{"compound": "phosphorus at the (20-21)[1-210] symmetric tilt grain boundary in hcp ruthenium", "system": "solute swapped for a Ru atom 1.3 Å from the plane of the boundary, one per 0.72 nm² of boundary area", "method": "DFT-r2SCAN", "remark": "this method missed its lab check", "segregation energy from substitutional solution in bulk ruthenium (negative when the solute is bound) [eV]": -0.61}